Q: What does HSE06 give for RbPrZnS₃ in Cmcm, No. 63 (remark: 4f levels left out)?
A: The computed band gap is 3.40 eV.

Task: estimate the r2SCAN+rVV10 result for CsGaTe₂ in C2/c, No. 15.
Answer: pressure derivative of the average refractive index (dn/dP) 113.41 10⁻³ per GPa, max. stress optical coefficient (SOC) 80.32 per TPa, largest longitudinal-mode acousto-optic figure of merit 552.80 10⁻¹⁵ s³/kg and maximum Brillouin figure of merit n⁷p²/(ρv) 3008.4 10⁻⁹ m² s/kg

Task: estimate the r²SCAN result for SnGeS₂ in R3m, No. 160.
Answer: magnetic moment per atom 0.00 Bohr magnetons per atom

Q: What does B3LYP, of the electrons alone, at long wavelengths give for Li₂Ti₃Pd₂AuAl₃ in Imm2, No. 44?
A: The optical anisotropy Δn is 0.091 and the refractive index n is 4.729.

As measured, In0.5Ga0.5As (alloy, F-43m) has a thermal conductivity of 0.05 W/(cm K) (polycrystal, lattice part, minimum of the alloy series).
Q: What does Boltzmann equation in r2SCAN+rVV10 give for CuAu-I ordered InGaAs2 in P-4m2 (temperature: 300)?
A: The direction-averaged lattice thermal conductivity κ_L at 300 K from dispersion-corrected r2SCAN is 20.5 W m-1 K-1, the lattice thermal conductivity along the least conductive direction at 300 K (BTE, r2SCAN) is 18.62 W m-1 K-1, the κ_ph anisotropy ratio (max/min, 300 K, r2SCAN-BTE) is 1.15, the r2SCAN BTE mode-averaged phonon linewidth normalized by frequency at 300 K is 0.83 % and the fraction of the phonon thermal conductivity carried by interband tunneling at 300 K (r2SCAN BTE) is 0.25 %.

Task: estimate the HSE06 result for SiSeS in P2₁/c, No. 14.
Answer: computed band gap 3.54 eV

Q: What does a fit to the RPA's screening (on r2SCAN's bands) give for SrThAsP in F4̄3m, No. 216?
A: The inverse screening length is 1.24 Å⁻¹.

Task: estimate the r²SCAN result for K₃In₃Ge₁₂Si₈ in Pm3̄n, No. 223 (temperature: 300).
Answer: c-axis phonon thermal conductivity κ_ph at T = 300 K (Boltzmann transport equation, r²SCAN meta-GGA) 4.37 W m-1 K-1